First-principles data

GeRhTe3 [R-3], two-dimensional structure, 2 layers thick; r2SCAN; calculated band gap 0.65 eV